compound & space group & case & method & remark & result \\
\hline
VFeO3 & R3c & - & DFT (PBEsol) & doubtful & volume per atom 10 Å³ per atom \\
Ba4Tl3InBiAs3 & Cm & - & DFT (PBEsol) & - & volume per atom 34 Å³ per atom \\
Sr$_{2}$Ca$_{2}$IBr$_{7}$ & Cm, no. 8 & - & r2SCAN+D3(BJ) & - & calculated lowest direct band-gap energy E$_{dir}$ 4.732 eV \\
BaPdO$_{3}$ & P6$_{3}$mc, no. 186 & +2.4% uniaxial strain along [11-20], other dimensions held & DFT (PBEsol) & - & strain energy E$_{s}$ 2.927 meV/atom; uniaxial tensile stress (negative in compression) 2.541 GPa \\
Sr$_{6}$Te$_{5}$Se & C2/m, no. 12 & - & hybrid DFT (HSE06) & doubtful & CBM effective mass 0.35 m_0 \\
BaSnTe$_{2}$ & R$\bar{3}$m, no. 166 & - & DFT (PBEsol) & without LO-TO splitting & highest optical phonon frequency at Γ 117 cm^-1 \\
RbHS & Cmcm, no. 63 & - & DFT (r2SCAN) & - & longest S–neighbour distance in the first coordination sphere 1.347 Å \\
In$_{2}$Se & P$\bar{3}$m1, no. 164 & on the lattice of In2Te & HSEsol+SOC & without LO-TO splitting & highest optical phonon frequency at Γ 103 cm^-1 \\
alpha-N & Pa$\bar{3}$, no. 205 & at 4.5 GPa & vdW-DF3-opt1 & - & volume per atom 14 Å³ per atom \\
RuAl$_{2}$ & I4/mmm, no. 139 & -2.25% uniaxial strain along [110] & HSEsol & - & strain energy E$_{s}$ 7.760 meV/atom; uniaxial tensile stress (negative in compression) -8.071 GPa \\
TaCu$_{2}$In & Fm$\bar{3}$m, no. 225 & +3% biaxial strain in the (110) plane & hybrid DFT (HSE06) & - & calculated E$_{g}$ 0.0 eV \\
MoIrGe & F$\bar{4}$3m, no. 216 & on the lattice of TiIrGe & PBEsol+DMFT & - & max. long-lived d moment (PM state) 0.260 μ_B; largest instantaneous d-electron local moment 1.817 μ_B; quasiparticle mass enhancement 1/Z 1.174 \\
Al2STe2 & Imm2 & - & PET-OMat-S (machine-learned potential) & - & G$_{H}$ 14.10 GPa; VRH-averaged elastic modulus E 33.83 GPa; Voigt-Reuss-Hill Poisson ratio ν$_{VRH}$ 0.199; longitudinal wave velocity of the polycrystalline aggregate 3.176 km s⁻¹; shear sound speed (polycrystalline) 1.946 km s⁻¹; Debye temperature derived from elastic moduli 204.9 K \\
RbCdPBr$_{3}$Cl$_{3}$ & P1, no. 1 & - & DFT (PBEsol) & - & volume per atom 33 Å³ per atom \\
Ba$_{2}$HgS$_{2}$Br$_{2}$ & C2/m, no. 12 & - & HISS+SOC & - & CBM effective mass 0.51 m_0 \\
Li2SiS3 & Cmc21 & at 4 GPa & DFT (r2SCAN) & - & ε(0) 6 \\
Ba$_{3}$Zr$_{2}$PbO$_{9}$ & P$\bar{3}$m1, no. 164 & -2.25% biaxial strain in the (0001) plane & DFT (r2SCAN) & - & ε$_{zz}$ (z normal to the (0001) plane) 1.775 % \\
Zr$_{2}$CO & P4/mmm, no. 123 & - & DFT (PBEsol) & - & volume per atom 12 Å³ per atom \\
YRuZnSi2 & I-4m2 & - & DFT (PBEsol) & - & electronic DOS in a window of about ±0.2 eV centered on the Fermi energy 0.743 states/eV per atom; G$_{H}$ 58.76 GPa; VRH-averaged elastic modulus E 154.5 GPa; C11 191.3 GPa; C12 87.65 GPa; C13 122.3 GPa \\
LiNbO3-type ZnTiO$_{3}$ & R3c, no. 161 & +3% biaxial strain in the (0001) plane & DFT (PBEsol) & - & volume per atom 11 Å³ per atom \\
Mg$_{2}$Cd$_{2}$STe$_{3}$ & Cm, no. 8 & -3.6% biaxial strain in the (001) plane & DFT (PBEsol) & doubtful & ε(0) 9 \\
AgAlCl$_{4}$ & I$\bar{4}$, no. 82 & - & DFT (r2SCAN) & - & E$_{form}$ -1.4 eV/atom \\
LuSc2AlO6 & R3 & - & r2SCAN+D3(BJ)-ATM & - & ε(0) 16 \\
TiFeCoSi & F$\bar{4}$3m, no. 216 & - & BEEF-vdW & - & E$_{form}$ -0.6 eV/atom \\